Calculated properties

| compound | system | functional | remark | result |
|---|---|---|---|---|
| Pca2_1 Hf0.5Zr0.5O2 (011) slab in vacuum (8 cation layers) | polar axis c, Hf and Zr in alternate planes, with 1 × (3 O replaced by 2 N) on each face per 37 Å² cell | r2SCAN+rVV10 | not checked against measurements; the k-mesh can miss a band edge | bulk-based EA of the positively polarized surface 1.84 eV; electron affinity from the bulk CBM at the negative polar surface 2.42 eV |
| freestanding (100)-oriented nonpolar Pbcn ZrO2 thin film with a thickness of 6 cation layers | indexed on a 5.0 × 5.6 × 5.2 Å cell, at +3% biaxial strain, bare | r2SCAN+rVV10 | not checked against measurements; the Pbcn crystal isn't quite a minimum; the k-mesh can miss a band edge | E_ea relative to the bulk conduction-band edge (mean of both sides) 3.02 eV |
| a free-standing (110) film of 8 cation layers cut from polar orthorhombic (Pca21) HfO2 | polar axis c, in-plane lattice relaxed, with areas as cut, bare | HSE06 on r2SCAN+rVV10 geometries | not checked against measurements; the k-mesh can miss a band edge | E_ea relative to the bulk conduction-band edge (mean of both sides) 0.82 eV |
| a free-standing (110) film of 4 cation layers cut from rutile (P42/mnm) TiO2 | bare | r2SCAN+rVV10 | not checked against measurements; the k-mesh can miss a band edge | E_ea relative to the bulk conduction-band edge (mean of both sides) 5.27 eV |